Computed values

cristobalite-like GeSe2 [I-42d, no. 122], (110) slab, 12.2 Å thick film; GGA-PBEsol; surface energy σ 0.52 J/m2
Mn3Sn [P63/mmc], (0001) surface, 6.5 Å film; GGA-PBE; surface energy σ 1.55 J/m2
In3P2Sb [I-4m2], (100) surface, 8.8 Å film; PET-OMAD-S+D3(BJ) (machine-learned potential); surface energy σ 0.79 J/m2
NbS [P-6m2, no. 187], (11-20) slab, 8.2 Å thick film; r2SCAN meta-GGA; surface energy σ 1.38 J/m2
Fe4Ni [I4/m, no. 87], (110) slab, 13.3 Å thick film; PET-OMat-S (machine-learned potential); surface energy σ 2.55 J/m2
Ga2AlP3 [P3m1, no. 156], (11-20) slab, 7.8 Å thick film; PET-OMAD-S+D3(BJ) (machine-learned potential); surface energy σ 1.22 J/m2
FeSb2 [Pnnm, no. 58], (001) slab, 4.7 Å thick film; GGA-PBE (remark: doubtful: it includes the strain energy of another functional's geometry); surface energy σ 1.18 J/m2
TiGeO4 [Cmmm, no. 65], (010) slab, 12.9 Å thick film; PBE+U (remark: doubtful: it includes the strain energy of another functional's geometry); surface energy σ 0.87 J/m2
chalcopyrite CuAlS2, (110) slab, 5.7 Å thick film; PW91+U (remark: doubtful: it includes the strain energy of another functional's geometry); surface energy σ 0.56 J/m2
Ni3Pd [Pmmn, no. 59], (100) slab, 8.4 Å thick film; SevenNet-l3i5 (machine-learned potential); surface energy σ 1.60 J/m2
AgCuAs2S2 [Pmn21, no. 31], (100) slab, 7.8 Å thick film; SevenNet-l3i5 (machine-learned potential); surface energy σ 0.23 J/m2
Ta2Co [I4/mcm, no. 140], (101) slab, 5.8 Å thick film; PET-OMat-S (machine-learned potential); surface energy σ 2.64 J/m2
InBi [P4/nmm], (100) surface, 12.4 Å film; GGA-PBEsol (remark: doubtful: it includes the strain energy of another functional's geometry); surface energy σ 0.53 J/m2
TaW3 [Fm-3m, no. 225], (110) slab, 4.5 Å thick film; GGA-PBEsol; surface energy σ 3.32 J/m2
Ta2Nb3CN4 [I4/mmm, no. 139], (110) slab, 8.8 Å thick film; GGA-PBE (remark: doubtful: it includes the strain energy of another functional's geometry); surface energy σ 1.12 J/m2
BeGeAs2 [R3m, no. 160], (11-20) slab, 7.7 Å thick film; PET-OMat-S (machine-learned potential); surface energy σ 0.71 J/m2